First-principles data

## triclinic H₄AlInCl₁₀ (space group P1)
MACE-MPA-0+D3(BJ) (machine-learned potential) results
G_VRH: 4.02 GPa
Young's modulus E in the Hill approximation: 9.99 GPa
highest Γ-point phonon frequency of the simulation cell: 2553 cm⁻¹
ΔH_mix relative to H₂AlCl₅ (P1) and H₂InCl₅ (P1): -0.782 meV per atom
Hill-averaged Poisson ratio: 0.242

## rhombohedral Hg₃MgSeTe₃ (112̄0) (space group R3m), 6.8 Å slab
r²SCAN results
average nearest-neighbor distance: 2.724 Å
slab thickness between the outermost nuclei: 5.115 Å
separation of the closest pair of atoms: 2.607 Å

## Rb2PtH6 (space group Fm-3m), (110) surface, 8.9 Å film
TPSS results
ionization potential: 5.7 eV

## orthorhombic Ag₂AuPt (110) (space group Pmm2), 4.6 Å slab
HSE06 results
computed band gap: 0.0 eV

## tetragonal AgCsO (space group I4/mmm), neutral native oxygen interstitial, 36-atom supercell, referenced to the pure elements
PBEsol results
formation energy E_f: 0.0 eV

## rhombohedral Al₃InAs₃Sb (112̄0) (space group R3m), 10.4 Å slab
PET-OMAD-S (machine-learned potential) results
specific surface energy: 0.6 J m-2

## tetragonal B₄P₃Sb (space group I4̄2m)
HLE16 results
direction-averaged hole mass m_h (harmonic mean): 0.290 m_e

## orthorhombic Ga₈As₅Sb₃ (space group Pmm2), tellurium-on-arsenic substitution (site 1 of 4), on 1 of 10 sublattice sites
r²SCAN results
remark: doubtful
ΔE_sub: 0.8 eV

## rhombohedral Cs₄SSe (space group R3̄m)
MACE-MPA-0 (machine-learned potential) results
G_VRH: 8.83 GPa
Young's modulus E in the Hill approximation: 22.79 GPa
elastic stiffness constant C11: 33.80 GPa
elastic stiffness constant C12: 13.71 GPa
elastic stiffness constant C13: 12.36 GPa
elastic stiffness constant C33: 22.62 GPa

## monoclinic ReCoSr₂O₆ (space group P2₁/c), neutral oxygen vacancy (site 2 of 3), 40-atom supercell
r²SCAN+rVV10 results
remark: not the ground state; doubtful
computed E_LUMO − E_HOMO: 0.000 eV

## trigonal AlGaInSb₃ (space group P3m1)
r²SCAN results
ΔH_f: -0.2 eV/atom

## RuCo3Cu4Au (space group Imm2)
PBEsol results
density of states within about 0.4 eV of the Fermi energy: 1.007 states/eV per atom
spin polarization near E_F: -46.07 %
largest on-site spin moment: 1.689 Bohr magnetons